Simulation summary

Q: What does r2SCAN meta-GGA give for Tb3Co3Ga intermetallic [Cmcm, #63]?
A: The d_NN(Co–Co) is 2.30 Å, the nearest-neighbour bond length d(Co–Ga) is 2.48 Å and the nearest-neighbour bond length d(Tb–Co) is 2.82 Å.

Task: estimate the r2SCAN meta-GGA result for NbCr intermetallic [Pm-3m, #221].
Answer: C11 318 GPa, C12 109 GPa and C44 36.6 GPa